Co2ZrGa Heusler alloy was studied in r²SCAN, where its mean density of states in a window of roughly ±0.4 eV centred on EF equals 0.480 states/eV per atom, its spin polarisation of the electronic states near the Fermi level equals 43.45 % and its largest local magnetic moment (spin contribution) equals 0.774 μB. tetragonal ordered PbSe0.125S0.375Te0.5 in I4/mmm was studied in r²SCAN, where its effective mass of electrons equals 0.18 m_0. Within MEAM (force field), the (001) surface of Ni in Fm-3m (8.7 Å film) is found to have a surface energy σ of 1.94 J/m². In the lab, Ni (Fm-3m) shows a mean surface energy of 1.94 J/m² (at melting point, in vacuum, zero creep). monoclinic AuGaO3 in Cc was studied in PBEsol, where its directionally averaged hole effective mass (harmonic mean) equals 1.349 m_0. Within r²SCAN, the (11-20) surface of HgZnSe2 in R3m (4.1 Å film) is found to have an electron affinity (EA) of 3.89 eV. Within LDA, orthorhombic FeCoPd2 in Pmmm is found to have a net spin moment of 1.37 μ_B/atom. the tetragonal Ga3As2Sb(1 0 0) surface in I-4m2 (6.2 Å slab) was studied in PBEsol, where its surface energy σ equals 0.66 J/m². An ultrathin sheet of monoclinic WMo2Se6 in Cm (2-layer) was studied in PET-OMat-S+D3(BJ) (machine-learned potential), where its cleavage energy equals 0.57 J/m². Within EAM (force field), the monoclinic NiAg2Cu3(1 0 0) surface in C2/m (8.0 Å slab) is found to have a surface energy σ of 1.23 J/m². the monoclinic SnGe5(1 1 0) surface in C2/m (H-terminated 7.9 Å slab) was studied in HSEsol, where its calculated direct gap Eg,dir equals 1.927 eV. Within PBEsol, the (11-20) surface of CdZnO2 in R3m (10.1 Å film) is found to have a surface energy σ of 0.72 J/m². tetragonal Hf2CN in P4/mmm was studied in PBE, where its bulk modulus B0 equals 256 GPa. Within LAK, the orthorhombic silicon(IV) oxide(1 0 0) surface in Pna21 (5.1 Å slab) is found to have an electron affinity (EA) of 2.77 eV. In the lab, SiO2 (amorphous) shows an electron affinity of 0.9 eV (300 K, approximate). A neutral missing gold atom in cubic Ta5AuS in F-43m (28-atom supercell) was studied in PBE, where its mean density of states in a window of roughly ±0.4 eV centred on EF equals 0.619 states/eV per atom. the α-anhydrous cadmium sulfate(1 0 0) surface (6.5 Å slab) was studied in r2SCANh+D4, where its calculated direct gap Eg,dir equals 5.002 eV. rhombohedral OsRuFe6C8 in R3 was studied in PET-OMat-S (machine-learned potential), where its C44 equals 99.97 GPa, its ω_max(Γ) of the simulation cell equals 818.1 cm⁻¹ and its excess enthalpy over a mechanical mixture of R3 RuFe3C4 and R3 OsFe3C4 equals 0.260 meV/atom. Within SCAN, the hexagonal trilithium bismuthide(0001) surface in P63/mmc (4.2 Å slab) is found to have an electron affinity (EA) of 1.91 eV. the trigonal ordered Hg0.25Mg0.75S0.5Se0.5(11-20) surface in P3m1 (6.2 Å slab) was studied in HSE06@PBE, where its calculated direct gap Eg,dir equals 3.013 eV. Within PBE, a neutral missing zirconium atom in trigonal CdZrSb2 in P3m1 (36-atom simulation cell, with respect to the elemental phases) is found to have an E_f of 1.69 eV. Within PBE, rhombohedral TiSn3O8 in R-3 is found to have a volume per atom of 11.1 A^3/atom. tetragonal Al3As2Sb in I-4m2 was studied in PET-OMat-S (machine-learned potential), where its bulk modulus B0 equals 60 GPa. A neutral Sr vacancy (9-fold site) in SrTiO3 in P63/mmc (30-atom cell) was studied in PBEsol (remark: doubtful: the moment doesn't fit the electron count, so bands are partly filled on this k-mesh), where its total magnetization of the cell equals 1.875 μB and its largest local magnetic moment (spin contribution) equals 0.268 μB. Within PBE, the orthorhombic Nb2VN3(1 0 0) surface in Pmn21 (5.8 Å slab) is found to have a surface energy σ of 2.77 J/m². Within r2SCAN+rVV10, cubic molybdenum(IV) oxide in Fd-3m is found to have a calculated bandgap of 0.00 eV.